Computed values

Q: What does HSE06 give for the CaNi2In2 (010) surface (space group C2/m) (9.9 Å slab) (remark: doubtful)?
A: The electronic DOS in a window of about ±0.2 eV centered on the Fermi energy is 0.476 states/eV per atom.

Task: estimate the PBEsol result for the LaRu2P2 (101) surface (space group I4/mmm) (11.3 Å slab).
Answer: electronic DOS in a window of about ±0.2 eV centered on the Fermi energy 0.712 states/eV per atom

Task: estimate the HSE06 result for La2AlSi (space group Amm2).
Answer: electronic DOS in a window of about ±0.2 eV centered on the Fermi energy 0.730 states/eV per atom and avg. Fermi velocity vF 3.176 10⁵ m/s

Task: estimate the r2SCAN+D3(BJ) result for a nanosheet of InAlTe3 (space group R3m) (number of layers: 1).
Answer: electronic DOS in a window of about ±0.2 eV centered on the Fermi energy 0.242 states/eV per atom

Task: estimate the PBEsol result for Fe2CoNi3 (space group P-3m1).
Answer: electronic DOS in a window of about ±0.2 eV centered on the Fermi energy 0.998 states/eV per atom, electron spin polarization in an energy window around EF -56.54 %, polycrystalline shear modulus in the Voigt-Reuss-Hill approximation 97.81 GPa, Hill-averaged Young's modulus 254.5 GPa, single-crystal elastic constant C11 366.1 GPa and single-crystal elastic constant C12 154.4 GPa

Q: What does r2SCAN+SOC give for TiTa2Ge2 (space group P4/mbm)?
A: The electronic DOS in a window of about ±0.2 eV centered on the Fermi energy is 0.294 states/eV per atom.

Q: What does r2SCAN give for Ru4Rh3Ni (space group P-6m2)?
A: The electronic DOS in a window of about ±0.2 eV centered on the Fermi energy is 1.132 states/eV per atom.

Task: estimate the r2SCAN+SOC result for TaNb2Mo5 (space group I4/mmm).
Answer: electronic DOS in a window of about ±0.2 eV centered on the Fermi energy 0.513 states/eV per atom

Q: What does HSE06 give for NbW4Mo (space group P3m1)?
A: The electronic DOS in a window of about ±0.2 eV centered on the Fermi energy is 0.290 states/eV per atom.

Q: What does HSE06 give for a thin (001)-oriented layer of Ta2Rh2In (thickness ≈ 8 Å, indices referred to the ordered cell, V substituted for the outermost Ta)?
A: The electronic DOS in a window of about ±0.2 eV centered on the Fermi energy is 0.502 states/eV per atom, the electron spin polarization in an energy window around EF is 59.12 % and the largest atomic spin magnetic moment is 2.143 μ_B.

Q: What does HSE06 give for Pt2Sn (space group I4/mmm)?
A: The electronic DOS in a window of about ±0.2 eV centered on the Fermi energy is 0.291 states/eV per atom and the avg. Fermi velocity vF is 12.29 10⁵ m/s.

Q: What does HSE12 give for the (100) surface of Pd5Au (space group C2/m) (4.5 Å film)?
A: The electronic DOS in a window of about ±0.2 eV centered on the Fermi energy is 0.734 states/eV per atom.

Q: What does LDA give for the (10-10) surface of Ti2NiAl3 (space group P63/mmc) (4.4 Å film)?
A: The electronic DOS in a window of about ±0.2 eV centered on the Fermi energy is 1.119 states/eV per atom, the electron spin polarization in an energy window around EF is -0.91 % and the largest atomic spin magnetic moment is 0.620 μ_B.

Q: What does r2SCAN+rVV10 give for the ZrNb3Al2C2 (11-20) surface (space group P3m1) (7.8 Å slab)?
A: The electronic DOS in a window of about ±0.2 eV centered on the Fermi energy is 0.544 states/eV per atom.

Task: estimate the r2SCAN result for the GST-124 (10-11) surface (space group R-3m) (11.0 Å slab).
Answer: electronic DOS in a window of about ±0.2 eV centered on the Fermi energy 0.231 states/eV per atom

Q: What does HSE06 give for the PtGaGe (110) surface (space group F-43m) (4.2 Å slab)?
A: The electronic DOS in a window of about ±0.2 eV centered on the Fermi energy is 0.301 states/eV per atom.

Q: What does HISS give for Ca3Ga4Si2 (space group C2/m)?
A: The electronic DOS in a window of about ±0.2 eV centered on the Fermi energy is 0.211 states/eV per atom.

Q: What does r2SCAN give for NbWB (space group Cmcm)?
A: The electronic DOS in a window of about ±0.2 eV centered on the Fermi energy is 0.303 states/eV per atom.

Task: estimate the rMS-RPBEl result for Hf2CoN2 (space group I4/mmm).
Answer: electronic DOS in a window of about ±0.2 eV centered on the Fermi energy 0.369 states/eV per atom

Task: estimate the PBEsol result for the AuGa (11-20) surface (space group P6_3/mmc) (9.6 Å slab).
Answer: electronic DOS in a window of about ±0.2 eV centered on the Fermi energy 0.416 states/eV per atom

Q: What does PBEsol give for the (11-20) surface of kotulskite (PdTe) (space group P63/mmc) (12.5 Å film)?
A: The electronic DOS in a window of about ±0.2 eV centered on the Fermi energy is 0.458 states/eV per atom.

Q: What does vdW-DF2 give for AuTe2Cl (space group Cm)?
A: The electronic DOS in a window of about ±0.2 eV centered on the Fermi energy is 0.061 states/eV per atom.

Task: estimate the vdW-DF-cx result for the Ti3Cu2O (001) surface (space group P4_132) (8.3 Å slab).
Answer: electronic DOS in a window of about ±0.2 eV centered on the Fermi energy 1.003 states/eV per atom

Task: estimate the WC result for the V3Ru (001) surface (space group Cmcm) (10.4 Å slab).
Answer: electronic DOS in a window of about ±0.2 eV centered on the Fermi energy 0.977 states/eV per atom

Task: estimate the HSE06 result for MnNi3Ga2 (space group P-3m1).
Answer: electronic DOS in a window of about ±0.2 eV centered on the Fermi energy 0.361 states/eV per atom, electron spin polarization in an energy window around EF -37.98 % and largest atomic spin magnetic moment 4.130 μ_B

Q: What does HSE06 give for the Co2AlSi (110) surface (space group Fm-3m) (5.9 Å slab)?
A: The electronic DOS in a window of about ±0.2 eV centered on the Fermi energy is 0.309 states/eV per atom, the electron spin polarization in an energy window around EF is 18.35 % and the largest atomic spin magnetic moment is 1.171 μ_B.

Q: What does r2SCAN give for the (100) surface of LaAgSb2 (space group P4/nmm) (8.8 Å film) (remark: doubtful)?
A: The electronic DOS in a window of about ±0.2 eV centered on the Fermi energy is 0.179 states/eV per atom.

Task: estimate the HSE12 result for the FeCu8 (100) surface (space group I4/mmm) (7.6 Å slab) (remark: not the ground state).
Answer: electronic DOS in a window of about ±0.2 eV centered on the Fermi energy 0.305 states/eV per atom and largest atomic spin magnetic moment 3.565 μ_B

Task: estimate the HSE06 result for a sheet of TaMo3Se8 (space group Pm) (1 layer).
Answer: electronic DOS in a window of about ±0.2 eV centered on the Fermi energy 0.275 states/eV per atom

Task: estimate the PBEsol result for the WRu6Al5 (010) surface (space group Cmmm) (12.7 Å slab).
Answer: electronic DOS in a window of about ±0.2 eV centered on the Fermi energy 0.666 states/eV per atom

Q: What does r2SCAN give for the Au2Ag2SnBi (100) surface (space group I4mm) (8.3 Å slab)?
A: The electronic DOS in a window of about ±0.2 eV centered on the Fermi energy is 0.394 states/eV per atom.

Q: What does optPBE-vdW give for the NpIrSn (10-10) surface (space group P-62m) (19.0 Å slab)?
A: The electronic DOS in a window of about ±0.2 eV centered on the Fermi energy is 1.840 states/eV per atom, the electron spin polarization in an energy window around EF is 76.74 % and the largest atomic spin magnetic moment is 3.714 μ_B.